First-principles data

- zinc-blende Si$_{0.5}$Ge$_{0.5}$ (F$\bar{4}$3m), V$_{\mathrm{Si}}$–H$_{\mathrm{i}}$ complex, an ordered alloy, charge -1, spin 1, about C3v symmetry, nucleus: Ge with 4 Si at 2.40 to 2.42 Å, 4.09 Å from the atom with the most spin, mean of 6 alike: r2SCAN on HSE06 geometries (remark: the isotropic part lacks core polarization) isotropic ⁷³Ge hyperfine coupling a -5.00 MHz, axial ⁷³Ge hyperfine coupling b (A∥ = a + 2b) -0.95 MHz